Simulation summary

Zr₂AlB₆ [R-3m, #166] by HSE03 (remark: doubtful: it includes the strain energy of another functional's geometry) → mixing energy relative to ZrB₂ and AlB₂ in the P6/mmm structure 62.30 meV atom⁻¹